DFT results

formula	symmetry	theory	result
Ba4Br2ClIN4Si2	P1	r2SCAN	directionally averaged hole effective mass (harmonic mean) 3.175 m₀
SSn2Te3	P-3m1	LDA	mean density of states in a window of roughly ±0.4 eV centred on EF 0.533 states/eV per atom
AlCr2LuO6	R3	PBEsol+U	net magnetic moment μ 0.60 μB/atom
LiCd2GaSe4	I-4	LDA	lowest ω_opt(Γ) (< 0 if imaginary) 48.26 cm⁻¹